Ba2TiOF6 [Cc] by r²SCAN => elastic constant (C11) 99.7 GPa, elastic constant (C12) 42.1 GPa, elastic constant (C13) 39.2 GPa, elastic constant (C22) 94.9 GPa, elastic constant (C23) 49.9 GPa, elastic constant (C33) 110 GPa
Na2CdTeS [#156] by r2SCAN+rVV10 => energy above hull 1 meV/atom, cohesive energy 2.83 eV/atom, density 4.10 g/cm³, formation energy with spin-orbit coupling -0.995 eV/atom
Sr2PbTiO6 (strontium lead titanium oxide) [#14] by r²SCAN => nearest neighbours (Ti–O) 1.96 Å, nearest neighbours (Pb–O) 2.16 Å, nearest neighbours (Sr–O) 2.52 Å
GdMnCl6 (gadolinium manganese chloride) [#5] by HSE => computed least direct gap 1.62 eV
RbMgCl3·6H2O [C2/c] by r2SCAN shifted to the HSE06 gap => onset of direct absorption at 1 per μm 6.78 eV, computed onset above band gap 0.09 eV, onset of direct absorption at 10 per μm 7.42 eV, direct absorption at 589 nm 0.00 per μm, efficiency of an ideal solar cell 0.5 μm thick by direct absorption 0.0 %
La2Pt4GaP3 [P-4m2] by r²SCAN => states at the Fermi level per eV per atom of its element (La 5d) 0.35, states at the Fermi level per eV per atom of its element (La 4f) 0.096, states at the Fermi level per eV per atom of its element (Pt 5d) 0.27, states at the Fermi level per eV per atom of its element (Ga 4s) 0.094, states at the Fermi level per eV per atom of its element (Ga 4p) 0.28, states at the Fermi level per eV per atom of its element (P 3p) 0.29
LaTi3O7 (lanthanum titanium oxide) [#11] by r2SCAN+U => log moment slope with log volume 1.97, hydrostatic bulk modulus 144 GPa
TiTa5Fe6 intermetallic [#71] by r²SCAN => sizes of spin moments (with spin-orbit coupling, Ti) 0.62 μB, sizes of spin moments (with spin-orbit coupling, Ta) 0.33 μB, sizes of spin moments (with spin-orbit coupling, Fe) 1.56 μB, net spin moment (with spin-orbit coupling) 5.14 μB per formula unit
LaMgIrO6 (lanthanum magnesium iridium oxide) [#149] by r²SCAN => colour CIELAB (L*) 68, colour CIELAB (a*) -9, colour CIELAB (b*) 1, colour CIELAB (C*) 9
Y8AuGe5 (yttrium gold germanide) [#82] by r²SCAN => states at the Fermi level per eV per atom of its element (Y 4d) 0.66, states at the Fermi level per eV per atom of its element (Au 5d) 0.036, states at the Fermi level per eV per atom of its element (Ge 4s) 0.011, states at the Fermi level per eV per atom of its element (Ge 4p) 0.12
CsK5O (cesium potassium oxide) [#15] by r²SCAN => electrons per atom (filled shells, Cs 5p) 5.9, band centre from the Fermi level (filled shells, Cs 5p) -10.28 eV, electrons per atom (filled shells, K 3p) 5.9, band centre from the Fermi level (filled shells, K 3p) -16.00 eV, electrons per atom (filled shells, O 2p) 5.4, band centre from the Fermi level (filled shells, O 2p) -1.92 eV
Rb2HgAuCl6 [C2/m] by r2SCAN+rVV10 => electron mass (along b) 1.1 m_e, electron mass (at 21° from the normal to the ab plane) 5.0 m_e, electron mass (at 2° from [10−1]) 23 m_e